formula & symmetry & system & theory & mean lattice constant a (of the host's cell) [Å] \\
\hline
GaAs & No. 216 & ordered substitutional alloy with Y occupying 1/8 of the Ga sites, neutral Ga7YAs8 supercell, space group F-43m & DFT (PBEsol) & 5.775 \\